First-principles data

* CsFeO₂ in P2₁/c, monoclinic: r2SCAN+U B0 41 GPa
* Mg₆Mo₂O₉ in C2/m, monoclinic: r2SCAN+U B0 159 GPa
* Bi₃O₁₂RuSr₂ in C2/m, monoclinic: r²SCAN B0 86 GPa
* B2S in I41/amd: r²SCAN B0 163 GPa